compound, symmetry, system, theory, remark, result
hafnium diboride, "P6/mmm, no. 191", "Nb solute, rich limits from the elemental reference phases or the onset of spontaneous vacancy formation, neglecting secondary compound phases", DFT-r2SCAN, this method missed its lab check; may not be converged with the cell's size; this route is in doubt, "equilibrium Ea for Hf-vacancy-assisted diffusion from the ground-state site, Hf-rich 11.37 eV; activation energy for Hf-vacancy-mediated diffusion at equilibrium under B-rich conditions, referenced to the most stable site 8.16 eV"
hafnium(III) nitride, "Fm-3m, no. 225", "In solute, rich limits from the elemental reference phases or the onset of spontaneous vacancy formation, neglecting secondary compound phases", optB86b-vdW on r2SCAN geometries, the same calculation in r2SCAN missed its lab check, "equilibrium Ea for Hf-vacancy-assisted diffusion from the ground-state site, Hf-rich 6.10 eV; activation energy for N-vacancy-mediated diffusion at equilibrium under Hf-rich conditions, referenced to the most stable site 5.47 eV; activation energy for Hf-vacancy-mediated diffusion at equilibrium under N-rich conditions, referenced to the most stable site 4.44 eV; equilibrium Ea for N-vacancy-assisted diffusion from the ground-state site, N-rich 10.45 eV"
hafnium(IV) carbide, "Fm-3m, no. 225", "Zr solute, rich limits from the elemental reference phases or the onset of spontaneous vacancy formation, neglecting secondary compound phases", optB86b-vdW on r2SCAN geometries, the same calculation in r2SCAN missed its lab check; this route is in doubt, "equilibrium Ea for Hf-vacancy-assisted diffusion from the ground-state site, Hf-rich 13.12 eV; activation energy for Hf-vacancy-mediated diffusion at equilibrium under C-rich conditions, referenced to the most stable site 11.70 eV"